formula  space group  case  theory  remark  result
Zn5Se4S  R3m  sulfur on the zinc site, site 3a: 0 0 0.6  r2SCAN with HSE06 band edges  -  zero phonon line (hole capture at charge -1) 1.71 eV; relaxation energy (hole capture at charge -1) 1.06 eV; emission peak if radiative (hole capture at charge -1) 0.65 eV; emission width at 300 K (hole capture at charge -1) 0.56 eV
SrMgAsF  P4/nmm  (102) surface, ending in MgF over As  r²SCAN  -  outer atoms move out from slab middle (Mg) 0.03 Å; outer atoms move out from slab middle (F) -0.12 Å
(111)-oriented La2ZnO4 surface  C2/m  Zn termination above O, from the bulk band edges  r²SCAN  -  ionization energy 5.23 eV
delta′-SrSiO3  -  vacant oxygen site, site multiplicity 4, Wyckoff letter e, coordinates 0.4 0.63 0.55  r2SCAN with HSE06 band edges  further charges may be stable  zero phonon line (electron capture at charge +1) 3.38 eV; relaxation energy (electron capture at charge +1) 1.51 eV; mean phonon energy (electron capture at charge +1) 69 meV; lower bound on the Huang Rhys factor (electron capture at charge +1) 21.8; classical barrier to nonradiative capture (electron capture at charge +1) 0.57 eV; emission peak if radiative (electron capture at charge +1) 1.86 eV